First-principles data

r2SCAN gives the neutral V_{In} defect in InSn2I5 [I4/mcm, no. 140] a change in net magnetic moment per vacancy of 0.00 μB.